Simulation summary

Calculations on a sheet of WMoO6 with PBE (remark: doubtful) yield an E_vac − E_VBM of 8.13 eV.